{"compound": "In4Al3Sb2As5", "space_group": "R3m", "system": "(10-10) plane strained biaxially by -0.8%", "method": "PET-OMat-S (machine-learned potential)", "elastic strain energy [meV per atom]": 1.181, "half-trace of the in-plane stress tensor (compression negative) [GPa]": -0.810}
{"compound": "Pb2Si2CGe3", "space_group": "Cmm2", "method": "PET-OMAD-S (machine-learned potential)", "lowest q = 0 optical phonon frequency ν_opt (minus sign if imaginary) [cm-1]": -106.9}